First-principles data

Task: estimate the r²SCAN result for LiAgHgSnS3Te in Cm.
Answer: E_f -0.48 eV/atom

Task: estimate the PBEsol result for orthorhombic NiAuSn₈ in C222, #21.
Answer: E_f -0.15 eV/atom

Task: estimate the PBEsol result for rhombohedral IrCu₄Al₂ in R-3m, #166.
Answer: E_f -0.14 eV/atom

Q: What does PET-OMat-S (machine-learned potential) give for Ga3N2As in R3?
A: The E_f is -0.17 eV/atom.

Task: estimate the SevenNet-0 (machine-learned potential) result for AgAlSe2 in R3m.
Answer: E_f -0.49 eV/atom

Q: What does SevenNet-0 (machine-learned potential) give for orthorhombic IrNi₃Ge₂Si₂ in Amm2, #38 (remark: doubtful: it relaxed to a cell whose proportions differ from the given one's by over 8%)?
A: The E_f is -0.36 eV/atom.

Task: estimate the SevenNet-l3i5 (machine-learned potential) result for rhombohedral Pb₂Cd₂S₃Te in R3m, #160.
Answer: E_f -0.46 eV/atom

Q: What does AM05 give for monoclinic Bi₂SSe₂ in C2/m, #12?
A: The E_f is -0.36 eV/atom.

Q: What does MS-PBEl give for tetragonal MgCdY₆In₄ in P4/mmm, #123 (remark: doubtful: it includes the strain energy of another functional's geometry)?
A: The E_f is -0.49 eV/atom.

Q: What does r²SCAN give for cubic CuSi₂ in Fm-3m, #225?
A: The E_f is 0.27 eV/atom.

Task: estimate the PBEsol result for rhombohedral V₄N₃ in R-3m, #166.
Answer: E_f -1.15 eV/atom

Task: estimate the MS2 result for tetragonal Ga₂CS in I-42d, #122.
Answer: E_f -0.13 eV/atom